Crystal	Space group	Functional	G-modulus [GPa]	Modulus of elasticity [GPa]
ZnIn2SiP4	Pc	r²SCAN+rVV10	43	110
Ba15BiCu8W8O48	Pm	r²SCAN+U	57	147
KNbO2	P-62m	r2SCAN	74	186
Er3Au3Sb4	I-43d	r2SCAN	44	113
TiW3	Cmcm	r2SCAN	77	210
Li3V4O12	P-1	r²SCAN+rVV10	50	127
Ta3V3MoSe14	R3	r²SCAN+D4	24	60
Sc2Nb3Si4	Pnma	r2SCAN	104	254
MgHf4Nb6Sn4C8	P2/m	r2SCAN	77	195
full-Heusler Pd2MnGe	-	r2SCAN	23	66
Sc2Zr3S9	C2/m	r2SCAN	25	64
Mn5Fe2	C2/c	r2SCAN	40	106